We ran r²SCAN on Mg substituting for Mn in MnPdCu4 (space group F-43m) (1 in 4) and found that its cell length a is 6.770 Å, its average distance from the dopant site to its 16 nearest neighbors is 2.850 Å and its change in cell volume per atom is 0.647 %.